Computed values

- AlSn₂Mn₃ (space group Cmmm, #65): DFT (PBEsol) (remark: not the ground state) speed of sound (shear waves, polycrystal) 2.471 km s⁻¹, Debye temperature derived from elastic moduli 333.0 K
- V₂Cu₄RbCsS₈ (space group Pm, #6): PET-OMAD-S+D3(BJ) (machine-learned potential) speed of sound (shear waves, polycrystal) 1.663 km s⁻¹, Debye temperature derived from elastic moduli 202.3 K
- ZrSrGe₂O₇ (space group C2, #5): DFT (PBEsol) speed of sound (shear waves, polycrystal) 3.171 km s⁻¹, Debye temperature derived from elastic moduli 439.8 K
- AuAg₂Mg₃Ca₆ (space group Cmmm, #65): PET-OMAD-S (machine-learned potential) speed of sound (shear waves, polycrystal) 2.103 km s⁻¹, Debye temperature derived from elastic moduli 233.6 K
- CsRb2KH4 (space group P4/mmm): hybrid DFT (HSE06) speed of sound (shear waves, polycrystal) 1.822 km s⁻¹, Debye temperature derived from elastic moduli 197.4 K
- CdZnHgSe₃ (space group Cc, #9): DFT (PBEsol) speed of sound (shear waves, polycrystal) 1.690 km s⁻¹, Debye temperature derived from elastic moduli 190.4 K
- Na4Cd2S2TeSe (space group Cm): DFT (PBEsol) speed of sound (shear waves, polycrystal) 1.905 km s⁻¹, Debye temperature derived from elastic moduli 217.7 K
- Ag₂B₂Te₃Se (space group C2, #5): DFT (PBEsol) speed of sound (shear waves, polycrystal) 1.889 km s⁻¹, Debye temperature derived from elastic moduli 225.1 K